When the etch step (*O)2SiF2 + HCl(g) + H2O(g) → (*O)SiClF2 + *OH + H2O(g) (HCl breaking the Si-O back bond, with H2O as the proton's relay) on α-quartz SiO₂(0001) slab at a geminal hydroxyl coverage of 9.7 OH/nm² (cell area 1.44 nm²) is calculated with r²SCAN+rVV10 (remark: this method missed its lab check on barriers; a higher saddle may lie on the way; a lower adsorbed state, with the proton already passed, may exist; the saddle covers only a later part of the step), the activation barrier (from the adsorbed state) is 1.60 eV.
When the reaction PH2(tBu) → PH(tBu)* + H* (PH2(tBu) = (tert-butyl)phosphine) on amorphous HfO₂ surface with an OH density of 6.7 nm⁻² (surface cell area 1.19 nm²) is calculated with r²SCAN+rVV10 (remark: this method missed its lab check on barriers; from a constrained structure, not a true saddle; one patch of a glass that a learned potential made), the activation barrier (from the adsorbed state) is 1.95 eV and the transition-state energy (relative to the separated reactants) is 0.94 eV.
When an O atom (bonded to 2 In and 1 Ga; 2.87 Å from the defect) at an O vacancy (charge +2; the missing O was bonded to 2 Ga and 2 Zn; nearest metals Ga at 2.1 Å, Zn at 2.2 Å, Zn at 2.3 Å, Ga at 2.3 Å and In at 3.4 Å) in amorphous InGaZnO₄ generated with a cooling rate of 3 K/ps is calculated with DFT-r2SCAN (remark: not checked against measurements; a learned potential made the glass; without the cell's charged background, about 0.2 eV higher per unit of positive charge; with the core hole its sign may differ), the initial-state O 1s binding-energy shift (relative to its element's mean in the defect-free film) is 0.10 eV and the initial-state O 1s binding-energy shift (relative to the same atom without the defect) is 0.18 eV.
We ran HISS on a-InGaZnO (In:Ga:Zn = 3:2:1) with one O atom replaced by F (site-averaged, E_F at the CBM, relative to ½F₂ and ½O₂) (remark: a learned potential made the glass; not checked against measurements) and found that its formation energy (charge +1) is -0.65 eV.
When the reduction [Sb(OH)₆]⁻ + 2 H⁺ + 2 e⁻ → [Sb(OH)₄]⁻ + 2 H₂O in aqueous solution is calculated with PBE0-D3(BJ)/SMD//B3LYP-D4 with 12 explicit outer waters (remark: the method's mean absolute error on like measurements is 0.19 V), the standard reduction potential vs SHE is 0.39 V.
We ran RPBE on rescaled PBEsol geometries on the (100) surface of Mo (Im-3m) (unreconstructed) (remark: not checked against measurements) and found that its surface energy is 3.0 J/m². Experimentally, Mo (bcc, Im-3m) has a mean surface energy of 2.2 J/m².
We ran r²SCAN+rVV10//rev-vdW-DF2 on the reaction HI* → H* + I* on Al-terminated Al3Ta(110) (remark: the same calculation in rev-vdW-DF2 missed its lab check; no saddle, as the path falls straight to the products; the top lies below the separated reactants or products) and found that its energy of the proposed path's top above the adsorbed reactant is -0.02 eV and its energy of the proposed path's top relative to the gas-phase reactant is -0.33 eV.
When (Mg, Ta)-codoped w-AlN with Mg on 16.7% and Ta on 8.33% of cation sites ((0001) film, 0% biaxial strain, one Al₃₆Mg₈Ta₄N₄₈ SQS) is calculated with DFT-r2SCAN (remark: not checked against measurements), the lattice constant a is 3.184 Å and the lattice constant c is 5.033 Å.
We ran transition-state theory on rev-vdW-DF2//r²SCAN+rVV10 on a full inhibitor layer of 1,3-diisopropylimidazol-2-ylidene (bound by IiPr → IiPr*) on amorphous Al₂O₃ surface with an OH density of 7.2 nm⁻² (1.11 nm² supercell, coverage of 0.9 molecules/nm²) (remark: r2SCAN+rVV10 missed its lab check on layers' densities and losses; one more molecule would fit; one patch of a glass that a learned potential made; the slab has a lower form) and found that its log10 of the rate constant of molecular desorption in s⁻¹ (150 °C) is -2.0, its log10 of the rate constant of molecular desorption in s⁻¹ (250 °C) is 2.1, its log10 of the rate constant of molecular desorption in s⁻¹ (350 °C) is 4.8 and its log10 of the rate constant of molecular desorption in s⁻¹ (450 °C) is 6.7.
When CF₂ on 4H-polytype SiC(0001) whose top Si atoms each carry one OH (coverage 1.02 per nm², reacted: CHF2 (with H from the surface, on O)) is calculated with HSE06-D3//r²SCAN+rVV10 (remark: not checked against measurements; an idealized termination; other products may be lower), the reactive adsorption energy from the gas (negative if exothermic) is -2.56 eV.
We ran r²SCAN-D4//ωB97X-D3(BJ) on gaseous GaH(OiPr) (name: hydrido(isopropoxo)gallium) (remark: not checked against measurements) and found that its vertical ionization energy is 7.81 eV, its adiabatic ionization energy is 6.88 eV, its vertical electron affinity is 0.87 eV, its adiabatic electron affinity is 1.46 eV and its anion vertical detachment energy is 1.86 eV.
We ran rev-vdW-DF2 on NH₃ adsorbed on the Ru(0001) surface precovered with 5.9 × 10^14 O atoms/cm² (supercell area of 1.02 nm²) (remark: this method missed its lab check on clean surfaces) and found that its adsorption energy (negative if bound) is -1.56 eV and its change in adsorption energy from the clean surface (positive if weaker) is -0.37 eV.
When Ti₅Ge₃ (P6₃/mcm, #193) (at the r2SCAN equilibrium geometry) is calculated with DFT-PBEsol, the mean Fermi velocity is 2.52 ×10⁵ m/s.
When a Ga atom (neighbours O at 1.90, 1.95, 1.98 and 2.03 Å; H at 1.69 Å; nearest metal Zn at 2.82 Å; 1.69 Å from the defect) at an O vacancy holding one H (charge -1; as H on metal; the missing O was bonded to 1 Ga and 3 Zn; nearest metals Ga at 1.6 Å, Zn at 1.6 Å, Ga at 2.0 Å, Ga at 3.2 Å and Ga at 3.3 Å) in amorphous In-Ga-Zn oxide (In:Ga:Zn = 1:3:2) is calculated with r²SCAN ΔSCF (remark: not checked against measurements; a learned potential made the glass; it may ionize in a larger cell; metals trap two of the electrons, and in HSE06 such forms are almost never as stable as charge +1; without the cell's charged background, about 0.2 eV higher per unit of positive charge), the core-level Ga 2p binding-energy shift (relative to its element's mean in the defect-free film) is 0.02 eV.
We ran PBE0-D3(BJ) on the gas-phase reaction V(NtBu)(NEt2)3 → V(NtBu)(NEt2)2 + NEt2 (remark: not checked against measurements) and found that its bond dissociation enthalpy at 298 K is 265.6 kJ/mol and its reaction entropy at 298 K and 1 bar is 230 J/(mol K).
When the aqueous cleavage of the Si-Si bond of SiH2F-SiH3 (a cluster model of silicon) by water (3 further explicit waters, in pure water, associative path) is calculated with ωB97M-V/C-PCM//B3LYP-D4 (remark: this method missed its lab check), the Gibbs energy of the reactant complex relative to the separated reactants (25 °C) is 16.5 kJ/mol, the Gibbs energy of the first intermediate relative to the separated reactants (adduct, 25 °C) is 77.5 kJ/mol, the Gibbs energy of the second intermediate relative to the separated reactants (with the bond broken and a new group on the center, 25 °C) is 92.0 kJ/mol, the Gibbs energy of the third transition state relative to the separated reactants (3 H transfers, 25 °C) is 92.2 kJ/mol and the Gibbs energy of the product complex relative to the separated reactants (25 °C) is -93.9 kJ/mol.